First-principles data

r2SCAN+U run on Li1 O1 Rb1 [Pnma, orthorhombic] finished: formation energy from the elements = -1.6 eV/atom
vdW-DF3-opt2 run on C1 Te1 Th2 [R-3m, rhombohedral] finished: formation energy from the elements = -0.9 eV/atom
r²SCAN run on Ga1 I1 O3 Ti1 [R-3, rhombohedral] finished: formation energy from the elements = -2.3 eV/atom
r²SCAN run on Pb1 S3 Zr1 [Pnma, orthorhombic] finished: formation energy from the elements = -1.3 eV/atom
r2SCAN+rVV10 run on Cl14 In4 Li4 Mg3 [Cmmm, orthorhombic] finished: formation energy from the elements = -1.8 eV/atom
r2SCAN+rVV10 run on Bi2 I1 In1 Se4 [P3m1, trigonal] finished: formation energy from the elements = -0.5 eV/atom
r²SCAN run on hexagonal Pr(OH)3 finished: formation energy from the elements = -2.1 eV/atom; vs experimental value: formation enthalpy = -1419 kJ/mol, or -2.101 eV/atom (298 K)
PBE run on Al3 Ca1 Pd2 [P6/mmm, hexagonal] finished: formation energy from the elements = -0.7 eV/atom
r²SCAN run on RbScW2O8 [P-3m1] finished: formation energy from the elements = -2.7 eV/atom
r²SCAN run on B4 Lu1 Tc1 [Cmmm, orthorhombic] finished: formation energy from the elements = -0.7 eV/atom
r²SCAN run on La6LuIn [Fm-3m] finished: formation energy from the elements = -0.2 eV/atom
r²SCAN run on CaBC5 [Amm2] finished: formation energy from the elements = -0.2 eV/atom
HSE06 run on Na2TiWO6 [P-1] finished: formation energy from the elements = -2.5 eV/atom
PBEsol run on LaAc2Bi3Te2 [I4/mmm] finished: formation energy from the elements = -1.1 eV/atom
PBEsol run on Fe1 Hf1 Si1 [Pnma, orthorhombic] finished: formation energy from the elements = -0.8 eV/atom
PBEsol run on Mn1 Os1 [P4/mmm, tetragonal] finished: formation energy from the elements = 0.0 eV/atom
r²SCAN run on C5 Nb4 Sc1 [I4/mmm, tetragonal] finished: formation energy from the elements = -0.7 eV/atom
r²SCAN run on Au4 Ba1 Na1 [P6/mmm, hexagonal] finished: formation energy from the elements = -0.6 eV/atom
HSE06 run on spinel Sn3N4 finished: formation energy from the elements = 0.2 eV/atom
r²SCAN run on Ni1 Pa2 Si3 [P-6m2, hexagonal] finished: formation energy from the elements = -0.7 eV/atom
PBEsol run on Mg2Ir3Ge [R-3m] finished: formation energy from the elements = -0.3 eV/atom
r²SCAN run on Br1 H1 O1 Pb1 [R3m, rhombohedral] finished: formation energy from the elements = -1.1 eV/atom
r²SCAN run on Ge1 Sb1 V1 [P4/nmm, tetragonal] finished: formation energy from the elements = -0.2 eV/atom
r²SCAN run on Ti3Fe4Zn [Im-3m] finished: formation energy from the elements = -0.1 eV/atom